How well do first-principles methods describe CsMnF4·2H2O (C2/c)?

Density
- calculated, r2SCAN+U: 3.22 g/cm³
- measured: 3.19 g/cm³ (monoclinic, C2/c, measured density)